{"formula": "elementary step CHCCHC* → 2CHC* on the Ru(101̄1) surface", "xc": "r2SCAN+rVV10//rev-vdW-DF2", "remark": "the same calculation in rev-vdW-DF2 missed its lab check", "transition-state energy relative to the adsorbed reactant [eV]": 0.92}
{"formula": "surface reaction cyclo[CCHCHCHCHCH]* → cyclo[CCCHCHCHCH]* + H* on a CsCl-type RuSi(110) surface terminated by both Ru and Si", "xc": "rev-vdW-DF2", "remark": "this method missed its lab check", "transition-state energy relative to the adsorbed reactant [eV]": 0.93}
{"formula": "surface reaction HF(ads) → F(ads) + H(ads) on Ir(211)", "xc": "rev-vdW-DF2", "remark": "this method missed its lab check", "transition-state energy relative to the adsorbed reactant [eV]": 0.32, "ETS − E(gas-phase reactant) [eV]": 0.04}
{"formula": "the reaction MoO(OH)I2* → MoOI2* + OH* on Mo(111)", "xc": "r2SCAN+rVV10//rev-vdW-DF2", "remark": "the same calculation in rev-vdW-DF2 missed its lab check; the barrier may be far too high, as the path may not begin at the reactant's lowest pose; only an estimate, as no saddle converged", "transition-state energy relative to the adsorbed reactant [eV]": 1.08}
{"formula": "reaction Rh(C2H4)2(Cp)* → Rh(cyclo[CCHCHCHCH])(C2H4)2* + H* on Rh(111) precovered with 1.9 (Cp) per nm²", "case": "A = 1.57 nm²", "xc": "RPBE//rev-vdW-DF2", "remark": "the reactant is unbound in this method, so this means little", "transition-state energy relative to the adsorbed reactant [eV]": 0.39}
{"formula": "the reaction SiFI2* → SiFI* + I* on Si-terminated PtSi(011) (axes b < a < c)", "xc": "RPBE//rev-vdW-DF2", "remark": "the saddle has no imaginary mode on a rigid slab", "transition-state energy relative to the adsorbed reactant [eV]": 0.36}
{"formula": "Al(iPr-amd)(C₂H₅)₂* dissociation on Al/Co-terminated CoAl(110) (forming Al(C₂H₅)₂* + iPr-amd*)", "case": "iPr-amd: N,N'-diisopropylacetamidinate", "xc": "rev-vdW-DF2", "remark": "this method missed its lab check", "transition-state energy relative to the adsorbed reactant [eV]": 0.05, "ETS − E(gas-phase reactant) [eV]": -1.36}
{"formula": "reaction Al(CH3CH(CH2)CH3)(hfac)* → Al(hfac)* + CH3CH(CH2)CH3* on Al-terminated θ-CuAl2(001)", "case": "hfac: hexafluoroacetylacetonate", "xc": "optB88-vdW//rev-vdW-DF2", "remark": "the same calculation in rev-vdW-DF2 missed its lab check", "transition-state energy relative to the adsorbed reactant [eV]": 1.24}